Computed values

Calculations on monoclinic HfO2, space group P21/c, doped with yttrium (12.5% of cation sites) and containing 3.12% compensating oxygen vacancies (epitaxially strained to the (111) plane of the polar phase at +2% biaxial strain, in its own lowest-energy orientation, single Hf28Y4O62 SQS) with r2SCAN+rVV10 yield a mean Born effective charge of Y of 3.94 e, a mean Born effective charge of Hf of 5.08 e and a mean Born effective charge of O of -2.55 e.
Calculations on the band of the umbrella of SiH3 bonded to Si (one mode per cell) at the reacting site after the step Si2H6(g) → Si2H5* + H* (at two bonded surface atoms (bare Ge and bare Ge)) on otherwise H-passivated (110) surface of Si (cell area 1.3 nm²) with DFT (PBEsol) (remark: not checked against measurements; the product may have lower forms) yield an infrared intensity (per cell, field normal to the surface) of 27 km/mol.
Calculations on a surface O atom (bonded to H and Si, and to Ti of the adsorbate; donating an H bond to O; 0.4 Å below the adsorbate-free surface's top heavy atom; one of 2 alike) beside intact adsorbed TiI4 on SiO2 (amorphous, 4.1 surface OH per nm²) (coverage 0.69 × 10¹⁴ cm⁻²) with r2SCAN ΔSCF on r2SCAN+rVV10 geometries (remark: its lab check passed, but had no case like this; one small patch, and a learned potential made the glass; the surface is metastable, as it has a lower form) yield a core-level O 1s binding energy (from the vacuum level of the adsorbate-free surface, calibrated to one measured line) of 538.33 eV, a core-level O 1s binding-energy shift (relative to the substrate's own line) of 0.13 eV, an initial-state part of the O 1s shift (relative to the substrate's own line) of 0.35 eV and a final-state (screening) part of the O 1s shift (relative to the substrate's own line) of -0.22 eV.
Calculations on a surface Ga atom (bonded to 3 N, and to N of the adsorbate; 0.1 Å below the adsorbate-free surface's top heavy atom) beside reacted SiMe3(NMe2) (split into C4H12NSi (on Ga and N) and CH3 (on Ga)) on pristine GaN (10-10) facet (coverage 1.01 × 10¹⁴ cm⁻²) with HSE06 ΔSCF on r2SCAN+rVV10 geometries (remark: its lab check passed, but had no case like this; its calibration, in a metal, may not carry over; other products may be lower) yield a core-level Ga 2p3/2 binding energy (from the vacuum level of the adsorbate-free surface, calibrated to one measured line) of 1121.71 eV.
Calculations on the protonolysis reaction ScCl3(g) + N2H4(g) → Sc(NH2NH)Cl2(g) + HCl(g) with transition-state theory with Eckart tunneling on PW6B95-D3(BJ)//ωB97X-D3(BJ) (remark: the same calculation in ωB97M-V missed its lab check on rates; overstated, as the saddle lies below the reactants; the pair may be trapped as a complex) yield a log10 of the rate constant in cm³ molecule⁻¹ s⁻¹ (100 °C, high-pressure limit) of -13.1, a log10 of the rate constant in cm³ molecule⁻¹ s⁻¹ (200 °C, high-pressure limit) of -12.8, a log10 of the rate constant in cm³ molecule⁻¹ s⁻¹ (300 °C, high-pressure limit) of -12.8 and a log10 of the rate constant in cm³ molecule⁻¹ s⁻¹ (400 °C, high-pressure limit) of -12.8.
Calculations on an O atom (neighbours In at 2.01 Å (which has 4 O), In at 2.13 Å (6 O), In at 2.23 Å (6 O); 2.6 Å from the defect) at an O vacancy (charge +1; the missing O was bonded to 4 In; nearest metals In at 2.2 Å, In at 2.3 Å, In at 2.3 Å, In at 2.4 Å and In at 3.6 Å) in amorphous In-Ga-O with In:Ga = 3:1 with DFT (r2SCAN) (remark: a learned potential made the glass; it may ionize in a larger cell; this form is never the stable one in HSE06) yield a net s spin on the atom (in its PAW sphere) of 0.005 electrons and a net p spin on the atom (in its PAW sphere) of 0.035 electrons.
Calculations on a substitutional vanadium impurity at the hafnium site in m-hafnium oxide (total magnetic moment 2 μB for q = -1 and 3 μB for q = -2) with DD-r2SCAN + one-dimensional multiphonon theory with HSE06 coupling (remark: other routes probably dominate; such values missed their lab check badly, and real capture can be far faster) yield a direct multiphonon capture cross-section at 300 K (electron capture at charge -1) of 5.5e-19 cm².
With harmonic transition-state theory on RPBE//rev-vdW-DF2, we obtain for the reaction CH3C(CH2)NC(CH3)NC(CH2)CH3* → CH3C(CH2)NC(CH3)NC(CH2)CH2* + H* on Ni-terminated δ-Ni2Si(100) (axes b < a < c) a log10 of the forward rate constant in s⁻¹ (200 °C) of 3.9, a log10 of the forward rate constant in s⁻¹ (300 °C) of 5.4, a log10 of the forward rate constant in s⁻¹ (400 °C) of 6.5 and a log10 of the backward rate constant in s⁻¹ (300 °C, per site at unit coverages) of 8.0.
With vdW-DF2, we obtain for B2H6 on Ru(0001) precovered with 0.25 ML O in hcp sites, (2×2) cell (coverage 0.99 per nm², reacted: split into B2H5 (on Ru) and H (on Ru), 2 B-H bonds opened) (remark: not checked against measurements; other products may be lower) a reactive adsorption energy from the gas (negative if exothermic) of -0.18 eV.
With hybrid DFT (HSE06), we obtain for the N_Te–V_Te complex with the vacancy across the layer in free-standing monolayer 2H-MoTe2 (remark: such values missed their lab check) a transition level above valence band (+1/0) of 0.46 eV, a transition level below conduction band (+1/0) of 1.11 eV, a transition level relative to the vacuum level (+1/0) of -4.76 eV, a transition level above valence band (0/-1) of 1.06 eV, a transition level below conduction band (0/-1) of 0.51 eV and a transition level relative to the vacuum level (0/-1) of -4.16 eV.
With DFT (PBEsol), we obtain for ScNi2Si2 in I4/mmm (r2SCAN structure) a product ρλ of resistivity and mean free path (constant mean free path, along a) of 11.2 ×10⁻¹⁶ Ω m², a product ρλ of resistivity and mean free path (constant mean free path, along c) of 6.57 ×10⁻¹⁶ Ω m² and a product ρλ of resistivity and mean free path (constant mean free path, from the conductivity's mean over directions) of 9.08 ×10⁻¹⁶ Ω m².
With DFT (r2SCAN), we obtain for an unsupported (111) film with a thickness of 1.83 nm, made of titanium nitride in No. 225 (atomic layers: 15, termination: Ti on both faces) (remark: this method missed its lab check on elements' work functions; magnetic here, unlike the bulk, perhaps spuriously) a work function of 4.52 eV.